Calculated properties

AgGe2Te3 (C2/c) was studied in MACE-MPA-0 (machine-learned potential), where its bulk modulus B equals 45 GPa.

Fe2Pt (P-3m1) (at 20 GPa) was studied in r2SCAN meta-GGA, where its net spin moment equals 2.21 μB/atom.

Within PBEsol+DMFT, MgTiPt4Ga2 (Amm2, No. 38) is found to have a largest screened d-shell local moment in the paramagnetic phase of 0.235 μ_B, an instantaneous d-shell moment (maximum over sites) of 1.574 μ_B and a ratio of the quasiparticle effective mass to the band mass of 1.132.

Within PET-OMat-S+D3(BJ) (machine-learned potential), Zr2TiPd2Ni2As4 (Pm, No. 6) (under biaxial strain of +3% in the (001) plane) is found to have an average volume per atom of 16.8 Å^3/atom.

Within r2SCAN meta-GGA, SrGeF (R-3m, No. 166) ([1-100]–[11-20] shear strain: +2.25%) is found to have a calculated smallest direct gap of 0.684 eV.

Within PET-OMat-S+D3(BJ) (machine-learned potential), C9H5N (P-1, No. 2) (under 1.5 GPa) is found to have a lowest ω_opt(Γ) (< 0 if imaginary) of 58.84 cm⁻¹.

CaPt2GaPb (P4/nmm, No. 129) (under biaxial strain of -0.8% in the (001) plane) was studied in DFT-LDA, where its density of electronic states g(E) within roughly 0.2 eV on either side of the Fermi level equals 0.496 states/eV per atom.

Within OFR2, Ca2Ir4InGe3 (P-4m2, No. 115) (remark: doubtful: it includes the strain energy of another functional's geometry) is found to have an E_f of -0.58 eV/atom.

Within MACE-MPA-0 (machine-learned potential), Pb4CdS3Se2 (I4/mmm, No. 139) is found to have a polycrystalline shear modulus in the Voigt-Reuss-Hill approximation of 19.25 GPa, a modulus of elasticity (Hill average) of 48.63 GPa, an elastic stiffness c11 of 63.15 GPa, an elastic stiffness c12 of 33.24 GPa, an elastic stiffness c13 of 9.29 GPa and an elastic stiffness c33 of 78.59 GPa.

TiVPtS6 (Cm, No. 8) was studied in MS-B86bl (remark: doubtful: it includes the strain energy of another functional's geometry), where its E_f equals -0.73 eV/atom.

Within r2SCAN meta-GGA, B5NAs4 (R3m, No. 160) is found to have a density of electronic states g(E) within roughly 0.2 eV on either side of the Fermi level of 0.023 states/eV per atom.

Within DFT-LDA, Nb5CoZn4 (P4/mmm, No. 123) is found to have a density of electronic states g(E) within roughly 0.2 eV on either side of the Fermi level of 0.671 states/eV per atom and a maximum spin magnetic moment on a single atom of 0.000 μ_B.